Calculated properties

1. ordered Hg0.25Zn0.75S (Pmn21): r2SCANh calculated smallest direct gap 2.39 eV, calculated SOC-corrected band gap 2.39 eV, ρ 5.20 g/cm3, energy relative to the most stable decomposition products 14 meV/atom